1. Cl-covered Pd(100) at a coverage of 6.6 Cl atoms/nm², starting from the clean surface, 1.21 nm² surface cell: r2SCAN+rVV10 (remark: from a provisional projection; its electronic state is in doubt; r2SCAN+rVV10's magnetism here may be an artefact) mean ICOHP for Cl-Pd pairs where the added Cl binds to 4 Pd -1.18 eV, mean BO(Cl–Pd) by ICOBI, added Cl bonded to 4 Pd 0.18